TiSi₃O₈ in P3, neutral oxygen vacancy defect (site 4 of 4), 36-atom host supercell, chemical potentials taken from the elemental phases by MACE-MPA-0 (machine-learned potential) => E_f 5.8 eV
Sc2IrInO8 in Cmmm, neutral Sc vacancy, 24-atom cell, from the pure elements by HSE06 (remark: doubtful: it includes the strain energy of another functional's geometry) => E_f 15.0 eV
Y₈Si₅As in I-4, neutral yttrium vacancy defect (site 2 of 2), 28-atom host supercell, chemical potentials taken from the elemental phases by HSE06 (remark: doubtful: it includes the strain energy of another functional's geometry) => E_f 3.0 eV
Sc-In compound Sc₂In₃ in P4/m, neutral indium-on-scandium antisite, 30-atom supercell, Sc-rich conditions by PET-OMat-S (machine-learned potential) => E_f 1.9 eV
Mn-Rh-Pt compound MnRhPt₆ in I4/mmm, neutral platinum vacancy defect (site 1 of 2), 32-atom host supercell, chemical potentials taken from the elemental phases by PBEsol => E_f 1.5 eV
CaPtPb₂O₆ (calcium platinum lead oxide) in Cmmm, neutral calcium-on-lead antisite, 30-atom host supercell, chemical potentials taken from the elemental phases by PBEsol => E_f -3.4 eV
Ga4Al2P3Sb3 in P3m1, neutral Ga vacancy (site 2 of 4), 36-atom cell, from the pure elements by r²SCAN+D3(BJ) (remark: doubtful: it includes the strain energy of another functional's geometry) => E_f 2.0 eV
Ir-Ag compound IrAg₈ in I4/mmm, neutral silver vacancy defect (next to 10 Ag and 2 Ir), 27-atom supercell, Ir-rich conditions by PBEsol => E_f 1.5 eV